DFT results

## titanium monoarsenide (TiAs) in Fm-3m, cubic
r2SCAN+rVV10 results
bulk modulus: 128 GPa